First-principles data

According to r²SCAN, La2FeAgN (P4/mmm) has a Fermi-level DOS projected onto La 5d orbitals (per eV per La atom) of 0.91, a Fermi-level DOS projected onto La 4f orbitals (per eV per La atom) of 0.12, a Fermi-level DOS projected onto Fe 3d orbitals (per eV per Fe atom) of 0.44, a Fermi-level DOS projected onto Ag 4d orbitals (per eV per Ag atom) of 0.075 and a Fermi-level DOS projected onto N 2p orbitals (per eV per N atom) of 0.057. At the r²SCAN level, MgMo4Ir5 (P4/mmm) shows a Fermi-level DOS projected onto Mo 4d orbitals (per eV per Mo atom) of 0.59 and a Fermi-level DOS projected onto Ir 5d orbitals (per eV per Ir atom) of 0.39. At the r²SCAN level, NiRhZn3 (Cmcm) shows a Fermi-level DOS projected onto Ni 3d orbitals (per eV per Ni atom) of 0.43, a Fermi-level DOS projected onto Rh 4d orbitals (per eV per Rh atom) of 0.42 and a Fermi-level DOS projected onto Zn 3d orbitals (per eV per Zn atom) of 0.008. According to r2SCAN+rVV10, NiZr2Se6 (C2/m) has a Fermi-level DOS projected onto Ni 3d orbitals (per eV per Ni atom) of 0.64, a Fermi-level DOS projected onto Zr 4d orbitals (per eV per Zr atom) of 0.24 and a Fermi-level DOS projected onto Se 4p orbitals (per eV per Se atom) of 0.43. According to r²SCAN, CaCu4As2 (R-3m) has a Fermi-level DOS projected onto Ca 3d orbitals (per eV per Ca atom) of 0.28, a Fermi-level DOS projected onto Cu 3d orbitals (per eV per Cu atom) of 0.057, a Fermi-level DOS projected onto As 4s orbitals (per eV per As atom) of 0.010 and a Fermi-level DOS projected onto As 4p orbitals (per eV per As atom) of 0.18. According to r²SCAN, CaNpP2 (R-3m) has a Fermi-level DOS projected onto Ca 3d orbitals (per eV per Ca atom) of 0.072, a Fermi-level DOS projected onto Np 6d orbitals (per eV per Np atom) of 0.15, a Fermi-level DOS projected onto Np 5f orbitals (per eV per Np atom) of 0.78 and a Fermi-level DOS projected onto P 3p orbitals (per eV per P atom) of 0.083. At the r²SCAN level, Sr4Zn3In (I4/mmm) shows a Fermi-level DOS projected onto Sr 4d orbitals (per eV per Sr atom) of 0.59, a Fermi-level DOS projected onto Zn 3d orbitals (per eV per Zn atom) of 0.004, a Fermi-level DOS projected onto In 5s orbitals (per eV per In atom) of 0.031 and a Fermi-level DOS projected onto In 5p orbitals (per eV per In atom) of 0.96. According to r²SCAN, Ta3SiN4 (Pm-3m) has a Fermi-level DOS projected onto Ta 5d orbitals (per eV per Ta atom) of 0.75, a Fermi-level DOS projected onto Si 3p orbitals (per eV per Si atom) of 0.044 and a Fermi-level DOS projected onto N 2p orbitals (per eV per N atom) of 0.11. According to r²SCAN, CoPt4Be (P4/mmm) has a Fermi-level DOS projected onto Co 3d orbitals (per eV per Co atom) of 1.23 and a Fermi-level DOS projected onto Pt 5d orbitals (per eV per Pt atom) of 0.43. At the r²SCAN level, Ta3Nb2Fe2 (I4/mmm) shows a Fermi-level DOS projected onto Ta 5d orbitals (per eV per Ta atom) of 0.59, a Fermi-level DOS projected onto Nb 4d orbitals (per eV per Nb atom) of 0.61 and a Fermi-level DOS projected onto Fe 3d orbitals (per eV per Fe atom) of 0.50. According to r2SCAN+rVV10, Sn2TaS2 (P63/mmc) has a Fermi-level DOS projected onto Sn 5s orbitals (per eV per Sn atom) of 0.047, a Fermi-level DOS projected onto Sn 5p orbitals (per eV per Sn atom) of 0.27, a Fermi-level DOS projected onto Ta 5d orbitals (per eV per Ta atom) of 0.85 and a Fermi-level DOS projected onto S 3p orbitals (per eV per S atom) of 0.11. At the r²SCAN level, CaLa2Y4 (R-3m) shows a Fermi-level DOS projected onto Ca 3d orbitals (per eV per Ca atom) of 0.41, a Fermi-level DOS projected onto La 5d orbitals (per eV per La atom) of 0.54, a Fermi-level DOS projected onto La 4f orbitals (per eV per La atom) of 0.086 and a Fermi-level DOS projected onto Y 4d orbitals (per eV per Y atom) of 0.87.